Q: What does transition-state theory on ωB97M-V//r2SCAN+rVV10 give for the reaction O-[C5H13O2Si]* + Hf(MeCp)2Me(OMe) → O-Hf(MeCp)2(OMe)* + [C5H13O2Si]Me (Hf(MeCp)2Me(OMe) = methoxo(methyl)bis(methylcyclopentadienyl)hafnium) at a full inhibitor layer of trimethoxy(propyl)silane (bound by Si(nPr)(OMe)3 + H* → SiC5H13O2* + CH4O; 2.8 per nm²), less one molecule per cell, on amorphous SiO2 with 4.1 OH per nm² (1.45 nm² cell, gas at 10 Pa) (remark: not checked against measurements; a spectator ligand has slipped on or left its metal; an unconfirmed saddle; one patch of a glass that a learned potential made; the separated products may be too high; the slab has a lower form; with estimated vibrations)?
A: The common logarithm of the net per-site reaction rate in s⁻¹ at 150 °C, competition from other reactions ignored is -20.6, the common logarithm of the net per-site reaction rate in s⁻¹ at 250 °C, competition from other reactions ignored is -17.2 and the common logarithm of the net per-site reaction rate in s⁻¹ at 350 °C, competition from other reactions ignored is -14.9.